{"compound": "AgCu₂SiS₄", "space_group": "I4̄2m", "method": "hybrid DFT (HSE06)", "theoretical energy gap [eV]": 0.00}
{"compound": "Rb₃CuO₂", "space_group": "P2₁/c", "method": "DFT (r2SCAN)", "zz component of the Cu electric-field-gradient tensor in its principal axis system [×10²¹ V/m²]": -10.9, "EFG asymmetry (Cu)": 0.03, "magnitude of C_Q(Cu) [MHz]": 57.8, "Cu NQR frequency ν_NQR (highest line) [MHz]": 28.9}
{"compound": "CaAg₄P₂", "space_group": "R3̄m", "method": "DFT (r2SCAN)", "ΔH_f [eV/atom]": -0.31}
{"compound": "Ca6N3Se", "space_group": "P21/m", "method": "DFT (r2SCAN)", "number of interstitial electrons per formula unit": 0.41}
{"compound": "A-site-ordered BaPrMn₂O₆", "method": "r2SCAN+U", "shear modulus of elasticity [GPa]": 106, "elastic modulus [GPa]": 265, "Poisson's ratio": 0.25, "D_calc [g/cm³]": 6.77, "bulk modulus of elasticity [GPa]": 177, "A_U": 0.09}
{"compound": "K3Hg2Cl2F5", "space_group": "I4/mmm", "method": "r2SCAN shifted to the HSE06 gap", "direct optical absorption onset E_onset at 1 μm⁻¹ [eV]": 4.40, "theoretical optical absorption onset relative to E_g [eV]": 1.39, "direct optical absorption onset E_onset at 10 μm⁻¹ [eV]": 4.82, "direct optical absorption coefficient α at λ = 589 nm [per μm]": 0.00, "ideal solar cell efficiency η (thickness L = 0.5 μm, direct absorption) [%]": 0.0}
{"compound": "CoPtGe₂", "space_group": "Pmc2₁", "method": "DFT (r2SCAN)", "R at λ = 450 nm [%]": 48, "R at λ = 550 nm [%]": 53, "R at λ = 633 nm [%]": 55, "R at λ = 650 nm [%]": 55}
{"compound": "C5H8N2O5", "space_group": "P-1", "method": "r2SCAN+rVV10", "m*_h (5° off [11̄0]) [m_e]": 2.5, "m*_h (15° off [110]) [m_e]": 24}
{"compound": "Na₄Mn₃PaSe₈", "space_group": "R3̄m", "method": "DFT (r2SCAN)", "centroid of the occupied Se 4p PDOS (E_F = 0) [eV]": -2.58}
{"compound": "FeAs2O6", "space_group": "C2/m", "method": "r2SCAN+U shifted to the HSE06 gap", "n(0)": 1.96, "ion-clamped dielectric constant": 3.83, "index of refraction at 589 nm": 1.99, "optical anisotropy Δn in the long-wavelength limit": 0.073, "birefringence (λ = 589 nm)": 0.077, "direct optical absorption onset E_onset at 1 μm⁻¹ [eV]": 4.14}
{"compound": "Zr₂Ti", "space_group": "Pnma", "method": "DFT (r2SCAN)", "resistivity–mean free path product along the worst axis [×10⁻¹⁶ Ω m²]": 26.8}
{"compound": "Mg₃InGa₂", "space_group": "P4/mmm", "method": "DFT (r2SCAN)", "real part of the relative permittivity at 633 nm": -9.0, "imaginary relative permittivity (2nk) at 633 nm": 20}
{"compound": "Zr5Ga4", "space_group": "P63/mcm", "method": "DFT (r2SCAN)", "net magnetization [μB/atom]": 0.00}
{"compound": "KInF₄", "space_group": "Pnma", "method": "DFT (r2SCAN)", "band-gap shift per unit pressure [meV/GPa]": 28.6, "theoretical volume deformation potential of the band gap a_V [eV]": -0.87, "theoretical direct-gap volume deformation potential a_V [eV]": -1.07, "bulk modulus of elasticity [GPa]": 30.5}
{"compound": "InVBr₂F", "space_group": "P4/mmm", "method": "r2SCAN+U", "bromine 4p occupation number per atom": 5.4, "occupied Br 4p band centre relative to the VBM [eV]": -3.49, "fluorine 2p occupation number per atom": 5.7, "occupied F 2p band centre relative to the VBM [eV]": -5.01}
{"compound": "HfZr2Al", "space_group": "P4/mmm", "method": "DFT (r2SCAN)", "Fermi-level DOS projected onto Hf 5d orbitals (per eV per Hf atom)": 0.68, "Fermi-level DOS projected onto Zr 4d orbitals (per eV per Zr atom)": 0.85, "Fermi-level DOS projected onto Al 3p orbitals (per eV per Al atom)": 0.21}